First-principles data

| Formula | System | Method | Remark | E(relaxed slab) + E(departed species at rest) − E(initial slab) − E(free projectile) [eV] |
|---|---|---|---|---|
| bare Si(100)-p(2×2) surface with asymmetric dimers | one impact of a neutral 25 eV Xe atom, incident along the normal, on a line that passes 1.79 Å from Si at the top and 0.84 Å from Si 1.4 Å below the top, slab at 0 K | PBEsol on r2SCAN geometries | not checked against measurements; a longer run might end differently; not converged with the k-mesh; one trajectory, not a mean | 4.31 |